{"formula": "amorphous InGaZnO4 (cooled at 3 K/ps)", "case": "O atom (bonded to 2 Ga and 1 Zn; 3.49 Å from the defect) at interstitial H (charge +1; as a hydroxyl; nearest metals In at 2.3 Å, Zn at 2.4 Å, Zn at 2.4 Å, Ga at 2.7 Å and In at 2.8 Å)", "xc": "r2SCAN", "remark": "not checked against measurements; a learned potential made the glass; includes a lasting rearrangement of the glass; without the cell's charged background, about 0.2 eV higher per unit of positive charge; with the core hole its sign may differ", "O 1s binding energy shift in the initial-state approximation, relative to the O mean in the pristine film [eV]": 0.25, "initial-state contribution to the O 1s binding energy shift, referenced to the same atom with no defect present [eV]": 0.02}